HSE06 predicts that Cu3TaTe4 in P-43m has a calculated lowest direct bandgap of 2.25 eV.

r2SCAN+rVV10 gives Zn2NbOCl6 in C2/m a magnetic moment of 0.00 Bohr magnetons per atom.

r2SCAN+rVV10 gives NaAsSe2 in Cc a magnetic moment of 0.00 Bohr magnetons per atom.

r2SCAN+D4, averaged at 300 K predicts that LiLu2CuSe4 in P21/m has an average effective mass of holes of 0.91 m₀.

r2SCAN+rVV10 gives YAlC in Cmcm an energy above the lowest-energy combination of other phases of 4 meV/atom and a N(EF) of 0.12 per eV per atom.

r2SCAN predicts that NaVWO6 in Cc has a cell volume per atom of 14.3 Å3/atom.

r2SCAN predicts that PdAu2Al6 in Immm has a minimum plasma energy over polarizations of 7.63 eV, a total solar absorptance of a smooth, flat surface of 23 %, a quasi-static Q_LSPR (−ε1/ε2) at 633 nm of 4.48, an optical reflectivity at a wavelength of 633 nm of 88 %, a visible light transmittance of a film 10 nm thick of 73 % and a ΔR between polarizations at 633 nm of 0 points.

r2SCAN predicts that CaHgCl4 in P21/c has a calculated band gap of 2.77 eV.